Computed values

Be2Sc2YP2 [R-3m, No. 166] by r2SCAN meta-GGA => magnetic moment 0.00 Bohr magnetons per atom
MnThNaH6 [F-43m, No. 216] by r2SCAN meta-GGA => mean atomic volume 9.4 Å³/atom
Y2SbO2 [P-3m1, No. 164] by r2SCAN+rVV10 => smallest eigenvalue of the plasma frequency tensor 0.43 eV, solar absorption efficiency of a flat surface 56 %, −ε′/ε″ (633 nm) 0.00, power reflection coefficient at 633 nm 49 %
PbLi2SiS4 [I-42m, No. 121] by DFT-LDA => absorption length at 30.4 nm (TDDFT) 58.5 nm, absorption length at 58.4 nm (TDDFT) 18.3 nm, R(30.4 nm) from TDDFT 0.15 %, R(58.4 nm) from TDDFT 7.0 %, attenuation length at λ = 30.4 nm normalized to its value at λ = 58.4 nm 3.2